First-principles data

According to r2SCAN+rVV10, a sheet of WMoO6 in Pmn21 (1 layer) (remark: doubtful) has an EA of 7.00 eV.
According to PBE+D3(BJ), the neutral v_Pb defect in a sheet of PbGeS3 (20-atom host supercell) (remark: doubtful) has an EA of 5.32 eV.
At the PBE+D3 level, a 2D slab of ordered InSe0.5S0.5 in P-3m1 (1L nanosheet) (remark: doubtful) shows an EA of 4.56 eV.
At the DFT-PBE level, the ordered In0.5Ga0.5Sb (100) surface in Pmn21 (film thickness 8.9 Å) shows an EA of 3.89 eV.
According to DFT-PBEsol, the α-cristobalite-like CO2 (001) surface (film thickness 7.0 Å) has an EA of 3.72 eV.
According to SCAN, a 2D slab of WS3 (tungsten sulfide) in P4/ncc (3L) has an EA of 4.86 eV.
According to DFT (LDA), the Sn4GeSeTe4 (11-20) surface in R3m (film thickness 6.6 Å) has an EA of 4.45 eV.
According to DFT-PBEsol, the β-Sn3N4 (0001) surface (film thickness 5.2 Å) has an EA of 5.63 eV.